Simulation summary

We ran PBEsol+D3(BJ) on trigonal Ga6N2P3As (space group P3m1, No. 156) and found that its mean density of states in a window of roughly ±0.4 eV centred on EF is 0.066 states/eV per atom. When orthorhombic HfSi2GeSe8 (space group Cmm2, No. 35) is calculated with SCAN, the mean density of states in a window of roughly ±0.4 eV centred on EF is 0.361 states/eV per atom.